Relaxed structures from a DFT study of these cases:
- La on Si's site with added H near the interface of nitrided SiO2 on the polar faces of 4H-SiC
- La on Si's site near the interface of nitrided SiO2 on the polar faces of 4H-SiC

They can include metastable forms and reference structures, such as a clean host or a free molecule. Learned potentials proposed many of the starting structures, and made any amorphous part.

A periodic cell (C83H3LaN13O62Si121, charge -1), relaxed in r2SCAN:
283
Lattice="11.0972 0 0 -0.4268 11.089 0 -0.4669 -0.38 26.8402" pbc="T T T"
C 7.982 0.712 0.532
C 2.018 2.067 0.712
C 3.28 7.298 0.69
C 0.204 7.96 0.68
C 10.123 2.95 0.788
C 6.334 6.53 0.751
N 4.997 1.387 0.909
C 1.209 5.068 0.854
N 8.369 8.796 0.876
N 5.399 9.576 0.856
N 2.443 10.26 0.932
N 10.537 10.981 0.887
N 7.086 3.62 0.954
N 4.186 4.294 0.962
N 9.243 5.837 0.991
Si 7.098 10.016 1.249
Si 9.724 1.145 1.304
Si 6.673 1.914 1.338
Si 5.02 7.864 1.281
Si 1.988 8.561 1.329
Si 10.04 9.299 1.292
Si 1.57 0.333 1.36
Si 3.751 2.598 1.359
Si 0.756 3.343 1.423
Si 8.768 4.149 1.421
Si 5.834 4.789 1.427
Si 2.938 5.524 1.422
Si 8.042 7.088 1.399
Si 4.132 10.768 1.357
Si -0.165 6.261 1.458
C 1.571 0.388 3.241
C 9.676 1.145 3.203
C 6.703 1.867 3.223
C 3.706 2.601 3.249
C 4.987 7.784 3.192
C 1.986 8.507 3.222
C 10.119 9.249 3.2
C 7.122 10.039 3.173
C 4.136 10.744 3.24
C 0.737 3.345 3.283
C 8.821 4.101 3.282
C 5.848 4.842 3.289
C 2.876 5.574 3.284
C -0.126 6.298 3.301
C 7.972 7.069 3.268
Si 8.829 10.498 3.839
Si 6.272 0.152 3.869
Si 3.279 0.878 3.888
Si 0.294 1.613 3.882
Si 8.397 2.367 3.877
Si 5.423 3.102 3.886
Si 2.447 3.84 3.906
Si 10.536 4.574 3.91
Si 7.548 5.341 3.915
Si 4.575 6.074 3.904
Si 1.583 6.794 3.901
Si 9.682 7.547 3.897
Si 6.692 8.309 3.858
Si 3.704 9.016 3.861
Si 0.716 9.75 3.872
C 8.828 10.491 5.739
C 6.275 0.151 5.765
C 3.283 0.881 5.776
C 0.293 1.616 5.767
C 8.399 2.368 5.762
C 5.432 3.108 5.765
C 2.44 3.844 5.782
C 10.533 4.585 5.78
C 7.546 5.338 5.792
C 4.57 6.074 5.79
C 1.578 6.794 5.784
C 9.678 7.542 5.774
C 6.686 8.295 5.765
C 3.705 9.013 5.763
C 0.721 9.747 5.764
Si 1.575 0.38 6.417
Si 9.675 1.129 6.376
Si 6.699 1.873 6.408
Si 3.731 2.611 6.389
Si 0.719 3.353 6.387
Si 8.822 4.098 6.399
Si 5.843 4.835 6.418
Si 2.865 5.568 6.418
Si -0.138 6.313 6.405
Si 7.97 7.061 6.414
Si 4.985 7.797 6.421
Si 1.998 8.516 6.41
Si 10.108 9.261 6.394
Si 7.124 10.012 6.405
Si 4.142 10.742 6.402
C 9.663 1.133 8.236
C 3.749 2.618 8.243
C 0.709 3.367 8.245
C 1.578 0.379 8.308
C 6.693 1.877 8.298
C 8.814 4.104 8.271
C 5.839 4.835 8.305
C 2.868 5.565 8.299
C -0.144 6.322 8.281
C 7.969 7.057 8.304
C 4.983 7.791 8.316
C 1.996 8.504 8.289
C 10.105 9.255 8.265
C 7.124 10.006 8.301
C 4.151 10.74 8.282
Si 2.036 2.148 8.845
Si 10.921 -0.104 8.903
Si 7.973 0.647 8.933
Si 4.979 1.376 8.93
Si 10.088 2.852 8.852
Si 7.12 3.604 8.932
Si 1.148 5.105 8.897
Si 9.257 5.819 8.928
Si 6.264 6.558 8.947
Si 0.286 8.043 8.936
Si 8.409 8.782 8.942
Si 2.459 10.212 8.944
Si 4.137 4.327 8.952
Si 3.276 7.286 8.965
Si 5.417 9.511 8.958
C 2.115 2.412 10.597
C 10.083 2.854 10.708
C 2.633 10.031 10.746
C 10.239 10.924 10.693
C 7.915 0.664 10.836
C 4.955 1.374 10.841
C 7.128 3.609 10.831
C 1.133 5.17 10.771
C 9.259 5.816 10.832
C 6.272 6.554 10.844
C 8.387 8.746 10.845
C 4.183 4.36 10.87
C 3.287 7.233 10.877
C 0.276 8.056 10.851
C 5.458 9.485 10.869
Si 0.728 3.405 11.162
Si 9.637 1.155 11.406
Si 6.655 1.89 11.45
Si 8.858 4.075 11.429
Si 7.971 7.044 11.447
Si 3.707 2.659 11.458
Si 5.872 4.846 11.482
Si 2.844 5.535 11.493
Si -0.139 6.327 11.483
Si 4.984 7.759 11.5
Si 2.011 8.477 11.483
Si 10.069 9.279 11.457
Si 7.133 10.006 11.467
Si 4.164 10.702 11.474
La 1.556 0.457 11.771
C 0.742 3.257 12.907
C 9.742 1.177 13.338
C 6.674 1.897 13.328
C 7.994 7.066 13.321
C 3.655 2.598 13.439
C 8.896 4.063 13.353
C 5.895 4.841 13.398
C 2.816 5.518 13.433
C -0.138 6.269 13.434
C 4.961 7.737 13.429
C 1.946 8.53 13.414
C 10.135 9.338 13.421
C 7.112 10.025 13.365
C 4.089 10.737 13.427
Si 8.416 2.365 13.919
Si 2.198 3.761 13.916
Si -0.377 4.399 13.881
Si 7.651 5.334 13.931
Si 6.251 0.176 13.978
Si 5.418 3.137 14.009
Si 9.678 7.595 13.977
Si 6.694 8.276 13.984
Si 3.667 8.987 13.973
Si 8.821 10.566 13.958
Si 0.342 1.869 14.142
Si 4.545 5.976 14.057
Si 1.549 6.736 14.093
C 1.536 0.47 14.242
Si 3.306 0.908 14.277
Si 0.705 9.772 14.294
C 0.699 3.45 15.239
H 6.708 8.268 15.468
O 8.451 2.204 15.568
O 7.915 5.431 15.557
O 3.477 8.872 15.605
O 8.63 10.739 15.609
N 6.393 0.429 15.729
O 4.55 5.694 15.706
N 9.507 7.731 15.705
O 3.794 1.018 15.84
N 5.468 3.148 15.777
N 1.614 6.7 15.894
N 0.742 9.283 15.981
Si 8.014 0.764 16.206
H 0.684 3.49 16.326
Si 5.229 1.527 16.384
Si 8.965 6.279 16.447
Si 2.152 8.314 16.361
Si 5.02 4.518 16.74
O 10.31 5.381 16.752
Si -0.632 8.673 16.799
Si 0.588 6.162 17.208
O 8.006 0.889 17.791
O 3.909 3.923 17.818
O 6.098 5.189 17.761
O 8.219 6.753 17.775
O -0.001 7.567 17.819
O 2.652 8.233 17.879
O 9.727 9.6 17.908
O 5.123 1.619 18.009
Si 6.87 6.36 18.548
O 1.152 5.563 18.639
O 5.966 7.698 18.697
O 0.314 0.598 18.806
Si 4.052 2.604 18.763
O 2.611 1.886 18.909
Si 10.019 10.448 19.244
Si 7.654 0.409 19.284
O 2.072 10.326 19.31
O 6.065 10.355 19.327
Si 2.501 8.771 19.378
Si 1.773 0.67 19.515
O 9.036 -0.195 19.834
Si 5.562 8.856 19.751
O 7.422 5.83 19.967
Si 0.683 6.327 20.034
O 3.976 8.785 20.037
O 10.14 6.207 20.143
O 1.462 7.774 20.137
O 7.403 1.749 20.15
O 4.582 2.886 20.257
O -0.368 9.787 20.583
Si 8.797 5.529 20.769
O 8.916 3.901 20.878
O 1.487 0.82 21.123
O 6.276 8.459 21.141
Si 7.91 2.718 21.355
O 1.179 5.597 21.405
Si 5.113 2.642 21.758
Si 0.237 10.676 21.82
O 6.542 3.393 21.927
O 5.415 1.088 22.139
O 8.57 6.146 22.237
O 7.628 10.427 22.18
O 8.648 1.848 22.509
Si 6.626 9.215 22.508
O 10.559 0.098 22.751
O 3.982 3.132 22.786
O 1.27 9.907 22.804
Si 8.999 0.346 23.006
Si 1.28 5.774 23.003
O 5.311 9.821 23.22
O 2.331 6.926 23.434
Si 5.282 0.246 23.517
Si 7.721 6.616 23.505
O 7.329 8.17 23.474
O 1.821 4.38 23.59
O 6.387 5.71 23.663
O -0.113 6.136 23.727
O 3.726 0.228 23.877
Si 3.179 3.672 24.067
Si 2.039 10.364 24.163
O 8.658 0.027 24.575
O 6.16 0.868 24.748
O 4.578 7.327 24.666
O 4.196 4.692 24.802
Si 5.289 5.877 24.827
O 8.625 6.536 24.821
Si 2.981 7.526 24.78
O 2.569 9.062 24.931
O 1.502 0.138 25.12
O 2.651 2.532 25.083
Si 10.12 6.058 25.095
O -0.056 2.166 25.199
O 8.267 2.379 25.336
O 9.981 4.474 25.448
Si 7.612 0.871 25.505
Si 1.416 1.657 25.685
Si 9.732 2.918 25.815
O 2.526 6.704 26.11
O -0.289 7.158 26.107
O 6.129 5.897 26.198
H 0.79 4.692 26.604

A periodic cell (C83H3LaN13O62Si121, net moment 1 μB), relaxed in r2SCAN:
283
Lattice="11.0972 0 0 -0.4268 11.089 0 -0.4669 -0.38 26.8402" pbc="T T T"
C 7.981 0.711 0.531
C 2.017 2.067 0.712
C 6.334 6.529 0.749
C 3.279 7.298 0.687
C 0.203 7.96 0.678
C 10.122 2.95 0.787
N 4.996 1.387 0.909
C 1.208 5.068 0.853
N 8.368 8.797 0.876
N 5.398 9.576 0.856
N 2.442 10.26 0.933
N 10.536 10.981 0.888
N 7.085 3.62 0.955
N 4.184 4.294 0.963
N 9.243 5.837 0.993
Si 7.097 10.017 1.243
Si 9.722 1.145 1.299
Si 6.673 1.913 1.334
Si 5.02 7.864 1.274
Si 1.987 8.561 1.324
Si 10.039 9.299 1.286
Si 1.569 0.333 1.354
Si 3.75 2.598 1.353
Si 0.755 3.343 1.418
Si 8.767 4.148 1.416
Si 5.833 4.789 1.423
Si 2.937 5.525 1.417
Si 8.042 7.088 1.395
Si 4.131 10.768 1.351
Si -0.165 6.261 1.454
C 1.57 0.388 3.24
C 9.675 1.145 3.202
C 6.702 1.867 3.223
C 3.705 2.601 3.248
C 4.986 7.784 3.19
C 1.985 8.507 3.221
C 10.118 9.249 3.2
C 7.121 10.039 3.172
C 4.135 10.744 3.239
C 0.736 3.345 3.283
C 8.82 4.101 3.282
C 5.847 4.842 3.289
C 2.875 5.574 3.283
C -0.127 6.299 3.301
C 7.971 7.069 3.268
Si 8.828 10.497 3.833
Si 6.271 0.152 3.864
Si 3.278 0.878 3.881
Si 0.292 1.614 3.874
Si 8.396 2.366 3.871
Si 5.422 3.102 3.881
Si 2.446 3.84 3.9
Si 10.535 4.574 3.905
Si 7.547 5.341 3.909
Si 4.574 6.074 3.897
Si 1.583 6.795 3.896
Si 9.681 7.547 3.891
Si 6.691 8.309 3.851
Si 3.703 9.016 3.855
Si 0.714 9.75 3.865
C 8.826 10.491 5.738
C 6.272 0.15 5.765
C 3.282 0.882 5.775
C 0.291 1.617 5.765
C 8.398 2.368 5.762
C 5.431 3.108 5.765
C 2.439 3.845 5.781
C 10.532 4.585 5.78
C 7.546 5.338 5.791
C 4.569 6.075 5.789
C 1.577 6.796 5.785
C 9.677 7.542 5.774
C 6.685 8.294 5.763
C 3.704 9.014 5.763
C 0.719 9.747 5.763
Si 1.573 0.381 6.399
Si 9.673 1.128 6.367
Si 6.697 1.873 6.401
Si 3.73 2.612 6.38
Si 0.718 3.354 6.377
Si 8.821 4.097 6.392
Si 5.843 4.835 6.41
Si 2.865 5.571 6.409
Si -0.139 6.314 6.398
Si 7.969 7.061 6.407
Si 4.984 7.797 6.413
Si 1.998 8.518 6.405
Si 10.106 9.261 6.386
Si 7.121 10.011 6.397
Si 4.14 10.741 6.396
C 9.663 1.13 8.236
C 3.747 2.62 8.243
C 0.71 3.366 8.245
C 1.575 0.38 8.298
C 6.692 1.876 8.298
C 8.815 4.103 8.27
C 5.839 4.835 8.304
C 2.866 5.568 8.297
C -0.144 6.321 8.282
C 7.969 7.056 8.304
C 4.982 7.791 8.314
C 1.995 8.509 8.292
C 10.104 9.255 8.266
C 7.121 10.005 8.299
C 4.145 10.74 8.285
Si 2.034 2.142 8.816
Si 10.086 2.85 8.843
Si 10.926 -0.105 8.885
Si 7.971 0.644 8.923
Si 4.981 1.375 8.923
Si 7.12 3.604 8.926
Si 4.138 4.332 8.939
Si 1.148 5.104 8.888
Si 9.256 5.818 8.922
Si 6.263 6.558 8.94
Si 0.285 8.04 8.93
Si 8.406 8.781 8.932
Si 2.451 10.22 8.939
Si 3.275 7.289 8.957
Si 5.413 9.51 8.951
C 2.108 2.373 10.593
C 10.082 2.849 10.706
C 10.284 10.932 10.696
C 7.927 0.655 10.833
C 4.963 1.371 10.841
C 7.128 3.606 10.829
C 1.141 5.152 10.773
C 9.26 5.813 10.831
C 6.268 6.554 10.843
C 8.39 8.757 10.841
C 2.588 10.075 10.762
C 4.168 4.355 10.865
C 3.282 7.245 10.876
C 0.277 8.044 10.851
C 5.444 9.487 10.868
Si 0.713 3.395 11.167
Si 9.639 1.156 11.407
Si 6.666 1.888 11.449
Si 8.855 4.076 11.429
Si 7.973 7.044 11.446
Si 3.725 2.647 11.465
Si 5.87 4.841 11.482
Si 2.843 5.542 11.496
Si -0.139 6.316 11.484
Si 4.981 7.759 11.501
Si 2.001 8.485 11.484
Si 10.081 9.268 11.459
Si 7.125 10.005 11.467
Si 4.156 10.709 11.474
La 1.537 0.491 11.853
C 0.746 3.245 12.917
C 9.748 1.172 13.34
C 6.679 1.894 13.327
C 7.995 7.066 13.318
C 3.657 2.593 13.439
C 8.898 4.059 13.353
C 5.895 4.839 13.396
C 2.817 5.517 13.434
C -0.135 6.264 13.435
C 4.96 7.735 13.431
C 1.946 8.528 13.413
C 10.138 9.335 13.419
C 7.11 10.022 13.365
C 4.09 10.736 13.428
Si 8.416 2.364 13.924
Si 2.205 3.763 13.921
Si -0.38 4.403 13.886
Si 7.652 5.334 13.933
Si 6.256 0.175 13.983
Si 5.429 3.137 14.016
Si 9.676 7.589 13.981
Si 6.693 8.273 13.988
Si 3.669 8.984 13.978
Si 8.816 10.559 13.962
Si 4.547 5.974 14.062
Si 1.55 6.734 14.102
Si 0.318 1.884 14.167
C 1.539 0.466 14.281
Si 3.339 0.909 14.284
Si 0.701 9.736 14.301
C 0.7 3.453 15.248
H 6.709 8.265 15.47
O 8.458 2.198 15.568
O 7.921 5.432 15.553
O 3.471 8.882 15.606
O 8.632 10.738 15.607
N 6.394 0.429 15.729
O 4.547 5.689 15.705
N 9.506 7.736 15.703
O 3.794 1.018 15.847
N 5.47 3.147 15.777
N 1.614 6.706 15.895
N 0.741 9.289 15.986
Si 8.016 0.761 16.216
H 0.684 3.491 16.334
Si 5.234 1.528 16.396
Si 2.155 8.316 16.375
Si 8.965 6.281 16.451
Si 5.022 4.519 16.748
O 10.316 5.386 16.74
Si 10.456 8.679 16.807
Si 0.588 6.166 17.218
O 8.003 0.888 17.795
O 3.911 3.921 17.816
O 6.104 5.193 17.754
O 8.219 6.759 17.772
O -0.002 7.573 17.816
O 2.655 8.231 17.887
O 9.72 9.608 17.908
O 5.126 1.622 18.014
O 1.153 5.566 18.64
Si 6.872 6.363 18.554
O 5.967 7.699 18.696
O 0.322 0.595 18.796
Si 4.052 2.606 18.773
O 2.614 1.883 18.903
Si 10.022 10.453 19.249
Si 7.654 0.413 19.295
O 2.077 10.325 19.305
O 6.069 10.355 19.328
Si 2.505 8.771 19.39
Si 1.777 0.667 19.517
O 9.042 -0.182 19.837
Si 5.568 8.856 19.758
O 7.429 5.825 19.964
Si 0.687 6.323 20.047
O 3.981 8.784 20.041
O 10.144 6.204 20.142
O 1.463 7.771 20.138
O 7.402 1.757 20.151
O 4.582 2.893 20.261
O -0.364 9.788 20.581
Si 8.8 5.529 20.776
O 8.919 3.903 20.887
O 1.489 0.818 21.12
O 6.285 8.456 21.142
Si 7.909 2.722 21.362
O 1.186 5.59 21.41
Si 5.113 2.648 21.765
Si 0.239 10.677 21.822
O 6.541 3.399 21.93
O 5.413 1.093 22.139
O 8.569 6.159 22.235
O 7.632 10.426 22.178
O 8.643 1.847 22.512
Si 6.628 9.216 22.511
O 10.56 0.103 22.748
O 3.978 3.138 22.787
O 1.272 9.906 22.804
Si 9 0.345 23.006
Si 1.283 5.772 23.009
O 5.309 9.823 23.212
O 2.336 6.924 23.434
Si 5.279 0.247 23.515
Si 7.72 6.62 23.508
O 7.325 8.174 23.484
O 1.818 4.379 23.603
O 6.388 5.711 23.662
O -0.113 6.138 23.725
O 3.724 0.228 23.877
Si 3.18 3.672 24.074
Si 2.04 10.363 24.164
O 8.659 0.026 24.575
O 6.158 0.866 24.748
O 4.58 7.327 24.677
O 4.198 4.691 24.808
Si 5.291 5.876 24.828
O 8.625 6.536 24.823
Si 2.982 7.526 24.78
O 2.569 9.061 24.934
O 1.501 0.136 25.122
O 2.655 2.53 25.088
Si 10.12 6.059 25.092
O -0.056 2.165 25.198
O 8.266 2.379 25.336
Si 7.611 0.871 25.5
O 9.982 4.475 25.451
Si 1.416 1.655 25.682
Si 9.732 2.918 25.811
O 2.522 6.703 26.11
O -0.289 7.157 26.108
O 6.135 5.893 26.199
H 0.789 4.692 26.604

A periodic cell (C83H3LaN13O62Si121, charge +1), relaxed in r2SCAN:
283
Lattice="11.0972 0 0 -0.4268 11.089 0 -0.4669 -0.38 26.8402" pbc="T T T"
C 7.975 0.719 0.541
C 2.011 2.074 0.724
C 3.271 7.299 0.684
C 0.197 7.963 0.672
C 10.116 2.957 0.797
C 6.324 6.535 0.751
N 4.989 1.398 0.922
C 1.201 5.072 0.865
N 8.36 8.806 0.88
N 5.388 9.586 0.865
N 2.434 10.27 0.944
N 10.531 10.991 0.899
N 7.079 3.629 0.966
N 4.176 4.299 0.976
N 9.235 5.843 0.996
Si 7.089 10.027 1.246
Si 9.717 1.155 1.308
Si 6.665 1.924 1.342
Si 5.01 7.871 1.272
Si 1.979 8.568 1.32
Si 10.033 9.307 1.284
Si 1.562 0.343 1.366
Si 3.741 2.605 1.365
Si 0.749 3.348 1.429
Si 8.761 4.157 1.421
Si 5.824 4.795 1.433
Si 2.929 5.53 1.426
Si 8.033 7.095 1.392
Si 4.122 10.779 1.36
Si -0.173 6.267 1.454
C 9.669 1.158 3.216
C 6.689 1.882 3.237
C 4.976 7.793 3.192
C 1.976 8.518 3.224
C 10.112 9.26 3.204
C 7.113 10.051 3.176
C 1.561 0.401 3.257
C 3.692 2.61 3.267
C 0.728 3.354 3.3
C 8.814 4.113 3.292
C 5.835 4.847 3.303
C 2.865 5.581 3.296
C -0.136 6.307 3.307
C 7.961 7.079 3.268
C 4.124 10.758 3.251
Si 6.682 8.321 3.847
Si 8.821 10.51 3.834
Si 6.263 0.165 3.867
Si 3.267 0.891 3.9
Si 0.286 1.625 3.892
Si 8.385 2.38 3.877
Si 5.402 3.11 3.902
Si 2.435 3.848 3.918
Si 10.529 4.583 3.915
Si 7.537 5.352 3.91
Si 4.565 6.085 3.901
Si 1.574 6.805 3.895
Si 9.672 7.558 3.886
Si 3.695 9.028 3.854
Si 0.708 9.764 3.872
C 8.82 10.509 5.742
C 6.267 0.168 5.768
C 3.268 0.896 5.807
C 0.285 1.633 5.796
C 8.383 2.386 5.77
C 5.396 3.116 5.805
C 2.424 3.856 5.812
C 10.527 4.595 5.801
C 7.531 5.352 5.793
C 4.559 6.09 5.796
C 1.569 6.809 5.786
C 9.667 7.558 5.771
C 6.678 8.311 5.76
C 3.697 9.03 5.763
C 0.713 9.77 5.781
Si 1.566 0.402 6.442
Si 9.659 1.147 6.372
Si 6.683 1.889 6.409
Si 3.689 2.618 6.439
Si 0.711 3.364 6.411
Si 8.805 4.117 6.388
Si 5.829 4.849 6.415
Si 2.855 5.587 6.411
Si -0.149 6.335 6.39
Si 7.959 7.078 6.397
Si 4.98 7.814 6.406
Si 1.993 8.532 6.396
Si 10.097 9.278 6.38
Si 7.115 10.028 6.391
Si 4.139 10.757 6.396
C 9.648 1.16 8.243
C 6.676 1.9 8.307
C 0.696 3.386 8.315
C 8.795 4.134 8.268
C 5.825 4.848 8.31
C 2.861 5.585 8.304
C -0.157 6.353 8.276
C 7.959 7.076 8.297
C 4.983 7.811 8.306
C 1.994 8.521 8.279
C 10.096 9.274 8.258
C 7.121 10.026 8.293
C 4.158 10.761 8.281
C 1.567 0.399 8.382
C 3.677 2.621 8.356
Si 10.045 2.884 8.839
Si 10.896 -0.092 8.896
Si 7.957 0.664 8.922
Si 4.976 1.385 8.945
Si 7.11 3.626 8.93
Si 1.135 5.158 8.876
Si 9.244 5.848 8.911
Si 6.256 6.575 8.93
Si 3.283 7.309 8.938
Si 0.283 8.073 8.915
Si 8.401 8.8 8.919
Si 5.423 9.526 8.948
Si 2.486 10.212 8.932
Si 1.96 2.15 8.989
Si 4.131 4.348 8.956
C 10.647 -0.135 10.683
C 10.027 2.904 10.711
C 2.736 9.984 10.716
C 7.921 0.685 10.825
C 7.133 3.635 10.846
C 1.121 5.255 10.772
C 9.259 5.856 10.83
C 6.274 6.564 10.83
C 3.316 7.23 10.846
C 0.292 8.109 10.846
C 8.392 8.765 10.824
C 4.986 1.372 10.854
C 2.052 2.437 10.919
C 4.184 4.357 10.864
C 5.498 9.489 10.865
Si 0.571 3.575 11.087
Si 9.632 1.175 11.384
Si 8.842 4.14 11.449
Si 7.96 7.077 11.421
Si 10.052 9.303 11.43
Si 6.688 1.908 11.459
Si 3.804 2.656 11.512
Si 5.869 4.864 11.467
Si 2.87 5.554 11.453
Si -0.16 6.396 11.479
Si 5.003 7.77 11.485
Si 2.06 8.451 11.456
Si 7.157 10.028 11.457
Si 4.223 10.697 11.477
La 1.586 0.225 11.748
C 1.326 2.745 12.417
C 9.784 1.214 13.286
C 6.754 1.917 13.335
C 7.991 7.105 13.289
C 8.93 4.131 13.418
C 5.901 4.851 13.374
C 2.828 5.512 13.354
C -0.144 6.342 13.442
C 4.974 7.737 13.417
C 1.983 8.531 13.388
C 10.164 9.384 13.394
C 7.152 10.048 13.356
C 4.145 10.737 13.426
C 3.804 2.59 13.46
Si 2.32 3.715 13.672
Si 0.435 1.776 13.865
Si 8.479 2.393 13.938
Si 7.605 5.39 13.893
Si 9.651 7.679 13.942
Si 8.857 10.601 13.943
Si 6.308 0.194 13.983
Si 5.512 3.144 14.04
Si 4.553 5.97 14.041
Si 1.587 6.747 14.031
Si 6.697 8.307 13.973
Si 3.703 8.994 13.963
C 1.598 0.426 14.244
Si 3.373 0.896 14.274
Si 10.524 4.716 14.271
Si 0.736 9.749 14.306
C 0.732 3.445 14.75
O 7.797 5.502 15.523
H 6.698 8.293 15.455
O 8.54 2.22 15.579
O 3.489 8.876 15.592
O 8.698 10.769 15.591
N 6.459 0.444 15.726
O 4.526 5.653 15.678
N 9.409 7.802 15.661
O 3.853 1.019 15.834
N 5.547 3.151 15.794
H 0.811 3.357 15.836
N 1.67 6.653 15.816
N 0.741 9.206 15.968
Si 8.078 0.778 16.22
O 10.344 5.336 16.169
Si 8.903 6.325 16.345
Si 2.177 8.273 16.325
Si 5.287 1.528 16.395
Si 5.026 4.504 16.743
Si 10.442 8.638 16.776
Si 0.616 6.078 17.056
O -0.139 7.37 17.669
O 8.062 0.882 17.799
O 3.913 3.88 17.797
O 6.086 5.206 17.75
O 8.352 6.539 17.805
O 2.617 8.122 17.839
O 9.776 9.518 17.943
O 5.174 1.61 18.012
O 1.037 5.433 18.507
Si 6.925 6.313 18.556
O 6.124 7.716 18.638
O 0.345 0.53 18.803
Si 4.07 2.564 18.764
O 2.651 1.799 18.872
Si 7.675 0.38 19.286
Si 2.518 8.681 19.34
O 2.094 10.236 19.282
O 6.07 10.341 19.288
Si 10.046 10.396 19.274
Si 1.812 0.592 19.506
Si 5.612 8.827 19.71
O 9.047 -0.258 19.824
O 4.016 8.665 19.936
O 7.412 5.784 19.986
Si 0.654 6.222 19.972
O 1.44 7.665 20.021
O 10.122 6.133 20.104
O 7.421 1.709 20.156
O 4.577 2.867 20.254
O -0.343 9.739 20.606
Si 8.791 5.474 20.787
O 8.919 3.853 20.884
O 1.54 0.754 21.108
O 6.293 8.452 21.115
Si 7.907 2.678 21.372
O 1.175 5.54 21.358
Si 5.106 2.616 21.761
Si 0.261 10.646 21.838
O 6.538 3.363 21.919
O 5.402 1.061 22.132
O 8.579 6.115 22.24
O 7.655 10.395 22.188
O 8.639 1.818 22.53
Si 6.633 9.193 22.497
O 10.577 0.103 22.739
O 3.976 3.108 22.783
O 1.277 9.877 22.831
Si 9.015 0.32 23.021
Si 1.277 5.743 22.969
O 5.314 9.798 23.197
O 2.323 6.899 23.41
Si 5.284 0.219 23.515
Si 7.722 6.585 23.508
O 7.317 8.134 23.459
O 1.818 4.353 23.563
O 6.395 5.672 23.672
O -0.112 6.112 23.703
O 3.734 0.196 23.901
Si 3.174 3.652 24.063
Si 2.044 10.339 24.191
O 8.677 0.011 24.591
O 4.568 7.299 24.647
O 6.172 0.842 24.738
O 4.19 4.67 24.799
Si 5.284 5.853 24.823
O 8.634 6.526 24.819
Si 2.97 7.492 24.766
O 2.557 9.025 24.95
O 1.506 0.122 25.142
O 2.643 2.52 25.086
Si 10.131 6.05 25.081
O -0.063 2.148 25.208
O 8.266 2.372 25.341
Si 7.618 0.862 25.503
O 9.992 4.469 25.453
Si 1.412 1.646 25.69
Si 9.73 2.914 25.816
O 2.527 6.673 26.108
O -0.284 7.151 26.1
O 6.116 5.888 26.202
H 0.784 4.691 26.615
